Calculated properties

Q: What does HSE06 on r2SCAN+rVV10 geometries give for tetragonal (P42/nmc) ZrO2 with Sr on 3.12% of the cation sites and Ta on 6.25% of the cation sites (stress-free, one quasi-random Zr29Ta2SrO64 cell) (remark: not checked against measurements)?
A: The computed E$_{g}$ (counting any defect levels) is 5.49 eV.

Task: estimate the rev-vdW-DF2//r2SCAN+rVV10 result for the reaction Hf(NMe2)2* + F* + HNMe2(g) → Hf(NMe2)3* + HF(g) at a top Hf atom (originally bonded to 6 F) on amorphous form of HfOF$_{2}$ (cell area 1.39 nm²) (remark: not checked against measurements; one site of one small amorphous model).
Answer: reaction energy ΔE for taking up the ligand 1.22 eV

Task: estimate the r2SCAN result for an As dangling bond (backed by two Ga) with O in place of the As near the interface of Al2O3 on As-terminated GaAs(001) (0.7 Å below the upper Al$_{2}$O$_{3}$/As-terminated GaAs(001) interface (interface 1), in the GaAs) (remark: one site in one model; shallow levels aren't counted).
Answer: stable charge state across the GaAs band gap 0.00 e

Q: What does r2SCAN+rVV10 give for the etch step (*O)SiF3 + CH3F(g) → *OCH3 + SiF4(g) (CH3F breaking the last Si-O back bond; once the site has reacted with 1 HF) on α-quartz SiO2(0001) with 9.7 F per nm² (1.44 nm² cell) (remark: other bonds change too)?
A: The final-state length of the newly formed O–C bond is 1.44 Å.

Q: What does r2SCAN give for an O atom (bonded to 2 Ga and 1 Zn; to 2 Ga and 2 Zn without the defect; 2.67 Å from the defect) at interstitial H (charge -1; as a hydroxyl; nearest metals Zn at 2.5 Å, Zn at 2.6 Å, Ga at 2.7 Å, Zn at 2.7 Å and Ga at 2.7 Å) in amorphous Ga-Zn-O with Ga:Zn = 1:2 (remark: such values missed their lab check; a learned potential made the glass; metals trap two of the electrons, and in HSE06 such forms are almost never as stable as charge +1; includes a lasting rearrangement of the glass)?
A: The electric quadrupole coupling constant C_Q of the O-17 nucleus is -4.55 MHz and the EFG asymmetry parameter η is 0.74.

Task: estimate the rev-vdW-DF2 result for Cu(CH3CH(CH2)CH3) adsorbed on Al/Cu-terminated θ-CuAl2(101) (remark: a bond is so stretched that an adsorbate may be little more than its pieces).
Answer: adsorbate net charge from Bader charge analysis -1.45 e, Δφ on adsorption at 1.41 nm² per adsorbate -0.31 eV and wavenumber of the stiffest harmonic adsorbate mode 3001 cm⁻¹

Q: What does DD-PBE0 give for a N$_{2}$ molecule at an interstitial site in amorphous InGaZnO with an In:Ga:Zn ratio of 1:2:1 (remark: a learned potential made the glass; not checked against measurements; a lower hop is often missed; one hop doesn't show how mobile it is)?
A: The spread (1σ) over sites adjacent to voids in the lowest barrier for an elementary N$_{2}$ diffusion step at charge 0 is 0.93 eV.

Task: estimate the PBEsol result for a single hafnium adatom on the silicon (100)-(2×1) surface with one chlorine atom bonded to every dimer atom (remark: the same calculation in r2SCAN+rVV10 missed its lab check on metal adatoms; the adatom is metastable, as it's lower once it enters or rearranges the surface; it lies within the top layers, so is no ordinary adatom).
Answer: adsorption energy relative to the free atom (negative = bound) -5.073 eV

Q: What does RPBE on r2SCAN geometries give for a K$_{\mathrm{Ni}}$ center in nickel monosilicide in #62 (remark: not checked against measurements)?
A: The solution energy of K relative to bulk K and bulk Ni is 7.03 eV.

Task: estimate the PBEsol ΔSCF on r2SCAN+rVV10 geometries result for a C atom (in C8H23HfN4; bonded to 3 H and N; one of 7 alike) of reacted Hf(NMe2)4 (split into C8H23HfN4 (on W) and H (on W)) on clean W(110) (surface coverage 0.88 nm⁻²) (remark: not checked against measurements; other products may be lower).
Answer: core-level C 1s binding-energy shift (relative to C bonded to 3 H and N in gaseous Hf(NMe2)4, a mean over 8 such atoms, after adding the adsorbate-free surface's work function) -0.49 eV

Task: estimate the HSE06 result for an O vacancy with added N near the interface of orthorhombic Hf0.5Zr0.5O2(100) on amorphous SiO2 (0.3 Å into the orthorhombic Hf0.5Zr0.5O2 from interface 1) (remark: one site in one model; a metastable level; the passivant doesn't stay bonded at the defect; includes a wider rearrangement of the stack; its depth differs with its charge; this method missed its lab check).
Answer: thermodynamic transition level (+5/+4) with respect to the valence band maximum of orthorhombic Hf$_{0.5}$Zr$_{0.5}$O$_{2}$ 2.17 eV

Q: What does CCSD(T)//ωB97X-D3(BJ) give for the gas-phase dissociative ionization e⁻ + HfCp(NMe2) → HfCp⁺ + NMe2 + 2 e⁻ (remark: not checked against measurements; a ground state's spin is unsure)?
A: The 0 K thermochemical limit for the reaction is 9.99 eV.

Task: estimate the one-shot HSE06 on r2SCAN+rVV10 orbitals and geometries result for a free-standing ZrO$_{2}$ slab (parent phase: polar orthorhombic Pca21, orientation: (011), cation layers: 8) (c as the polar axis, uptake of 3 HF per surface in a 38 Å² cell) (remark: not checked against measurements; the bare film is only metastable; sensitive to the arrangement of H).
Answer: ionisation energy change ΔIE from the bare film (bulk band-edge reference, two-face average) 1.45 eV

Task: estimate the r2SCAN result for an O atom (bonded to 1 Ga and 2 Zn at 1.81 to 1.91 Å) in non-crystalline In–Ga–Zn oxide with [In]:[Ga]:[Zn] = 1:1:4 (undefected host, quenched structure no. 6) (remark: such values missed their lab check; a learned potential made the glass).
Answer: electric quadrupole coupling constant C_Q of the O-17 nucleus 4.84 MHz and EFG asymmetry parameter η 0.73

Q: What does ωB97M-V//r2SCAN+rVV10 with a CCSD(T) cluster correction give for the reaction AsH3(g) + Cl* → AsH2* + HCl(g) (exchange with a surface group; the two bonds swap partners) at a surface Ge atom on (110) face of germanium capped with chlorine atoms (surface supercell of 1.36 nm²) (remark: not checked against measurements; includes the strain of a crowded layer)?
A: The adsorption energy prior to reaction, negative for binding is -0.22 eV, the reaction energy after desorption of the gaseous product, relative to the separated reactants is -0.26 eV, the E$_{rxn}$ with the gaseous product still adsorbed, relative to the separated reactants is -0.47 eV and the energy required to desorb the gaseous product is 0.21 eV.

Q: What does CCSD(T)//ωB97X-D3(BJ) give for gaseous MoFCl5 (name: pentachlorofluoromolybdenum) (remark: not checked against measurements)?
A: The IP_vert is 11.09 eV and the AIE is 10.15 eV.